{"formula": "rhombohedral RbTl2SmBr6", "sg": "R3", "xc": "r2SCAN+rVV10", "energy separation between the two highest valence bands [eV]": 0.23}
{"formula": "Ca3Ni4In7", "sg": "C2/m", "xc": "DFT-r2SCAN", "interband contribution to ε2 at 3 eV": 9.5, "interband contribution to ε2 at 5 eV": 5.6}
{"formula": "Ni2PdGa", "sg": "P4/mmm", "xc": "DFT-r2SCAN", "bandwidth of hyperbolic dispersion [eV]": 0.00, "average interband ε₂ between 800 and 2500 nm": 49}
{"formula": "cubic MnCu3", "sg": "Pm-3m", "xc": "DFT-r2SCAN", "principal EFG component Vzz at the Mn site [×10²¹ V/m²]": -0.22, "quadrupole asymmetry parameter for manganese": 0.00, "abs(CQ) for Mn [MHz]": 1.76, "frequency of the uppermost Mn NQR line [MHz]": 0.528, "principal EFG component Vzz at the Cu site [×10²¹ V/m²]": -1.12, "quadrupole asymmetry parameter for copper": 0.00}